Calculated properties

Q: What does SevenNet-0 (machine-learned potential) give for Zn4SSeTe2 (Cm)?
A: The heat of formation is -0.58 eV/atom.

Task: estimate the MACE-MPA-0 (machine-learned potential) result for tetragonal SrIrRhB2 (I-4m2).
Answer: heat of formation -0.54 eV/atom

Task: estimate the r²SCAN result for tetragonal Ti4RuCu (P4/mmm) (lattice parameters set to Ti4RuAg values).
Answer: mean distance to the closest neighbouring atom 2.729 Å and mean distance between the copper site and the 12 closest atoms 2.873 Å

Task: estimate the DFT-LDA result for rhombohedral Ir3Pt (R-3m).
Answer: D(E) averaged from about 0.2 eV below to about 0.2 eV above EF 1.058 states/eV per atom and mean magnitude of the group velocity on the Fermi surface 5.376 10⁵ m/s

Task: estimate the HSE result for tetragonal ordered Rb2S0.5Se0.5 (P4/mmm) (remark: doubtful).
Answer: hole eff. mass (directional harmonic avg.) 2.578 m_0

Q: What does r2SCAN+SOC give for PbCdO2 (Pnma) (at 8 GPa)?
A: The calculated band gap is 1.60 eV.

Task: estimate the GGA-PBEsol result for hexagonal Mg3Pd2PtGa3 (P-62m).
Answer: lowest optical phonon frequency at Γ (imaginary shown as negative) 93.41 cm⁻¹

Q: What does DD-RSH-CAM give for orthorhombic ordered Sc0.25Ga0.5Al0.25N (Amm2) (under uniaxial strain of +1.5% in the [100] direction, other dimensions fixed)?
A: The calculated Eg^dir is 4.125 eV.

Q: What does rev-vdW-DF2 give for tetragonal Ti2Ru (I4/mmm) (remark: doubtful: it includes the strain energy of another functional's geometry)?
A: The heat of formation is -0.53 eV/atom.

Task: estimate the PET-MAD-S 1.6 (machine-learned potential) result for tetragonal ZrCuGa2 (P4/mmm) (at 1.5 GPa).
Answer: lowest optical phonon frequency at Γ (imaginary shown as negative) 81.43 cm⁻¹

Task: estimate the r2SCAN+D4 result for trigonal InSiS3 (P-31m) (+0.5% (0001) biaxial strain).
Answer: calculated Eg^dir 2.344 eV

Q: What does HSE06+D3(BJ) give for monoclinic C6N4 (P21/c) (at 2 GPa)?
A: The calculated band gap is 2.93 eV.

Q: What does MS-PBEl give for tetragonal LaNiAs (I41md)?
A: The D(E) averaged from about 0.2 eV below to about 0.2 eV above EF is 0.515 states/eV per atom.

Task: estimate the SevenNet-0 (machine-learned potential) result for rhombohedral ordered Mg0.2Cd0.2Zn0.6Se (R3m).
Answer: bulk modulus K 50 GPa

Q: What does HSE give for orthorhombic In3PAsSb (Imm2)?
A: The calculated Eg^dir is 0.408 eV.

Task: estimate the HSE result for monoclinic VNi (P21/m).
Answer: bulk modulus K 227 GPa

Q: What does HSE give for rhombohedral ordered In0.8Al0.2As0.6Sb0.4 (R3m) (-1.5% (0001) biaxial strain)?
A: The average volume per atom is 29.2 Å^3/atom.

Q: What does DFT-LDA give for cubic Zr3Ag (Pm-3n) (remark: doubtful: it includes the strain energy of another functional's geometry)?
A: The heat of formation is -0.07 eV/atom.

Q: What does MVS give for triclinic ordered WOI2.5Br1.5 (P1)?
A: The effective mass of electrons is 0.50 m_0.

Q: What does r²SCAN give for KSe (Cmce)?
A: The average volume per atom is 35.0 Å^3/atom.

Task: estimate the HSE06+D3 result for CH4 (I-43m) (at 2 GPa) (remark: doubtful: the pseudopotential, basis or grid may have caused an error).
Answer: density ρ 0.727 g/cm^3

Q: What does HSE give for cubic Ti3W5 (Im-3m)?
A: The calculated band gap is 0.00 eV.

Q: What does MACE-MPA-0+D3(BJ) (machine-learned potential) give for Hf2N2Te (Immm)?
A: The heat of formation is -1.55 eV/atom.

Q: What does r2SCAN-L give for trigonal NbWTiO9 (P3m1)?
A: The D(E) averaged from about 0.4 eV below to about 0.4 eV above EF is 0.475 states/eV per atom, the spin polarisation in the vicinity of the Fermi level is -67.14 % and the largest atomic spin magnetic moment is 0.546 μ_B.